{"formula": "GaAs", "case": "nitrogen interstitial, charge -1, atom: As with 1 N at 1.84 Å and 3 Ga at 2.37 to 2.69 Å, 1.8 Å from the defect", "xc": "PBEsol ΔSCF on r2SCAN geometries", "remark": "such values missed their lab check; one k-point can split like atoms by about 0.3 eV", "core-level As 3d binding-energy shift (relative to the perfect crystal) [eV]": -0.70}